Calculations on Li3AgAu2Ga6O12 (space group No. 162) with DFT (r2SCAN) yield a computed VBM–CBM gap of 1.46 eV. With hybrid DFT (HSE06), we obtain for La4Ga2AsN5 (space group No. 15) a computed VBM–CBM gap of 1.49 eV. Calculations on Pb2RuIrO7 (space group No. 74) with DFT (r2SCAN) yield a computed VBM–CBM gap of 0.00 eV. Calculations on Mg3TeSe2 (space group Immm) with hybrid DFT (HSE06) yield a computed VBM–CBM gap of 1.56 eV. With G0W0 with spin-orbit coupling, we obtain for IrAsSe (space group No. 148) a computed VBM–CBM gap of 1.24 eV. Calculations on LiCuZnGeS4 (space group I-4) with hybrid DFT (HSE06) yield a computed VBM–CBM gap of 2.88 eV. Calculations on Ta2Pt3Se4S4 (space group No. 55) with hybrid DFT (HSE06) yield a computed VBM–CBM gap of 1.05 eV. With hybrid DFT (HSE06), we obtain for Mn2SnO6 (space group P42/mnm) a computed VBM–CBM gap of 2.25 eV.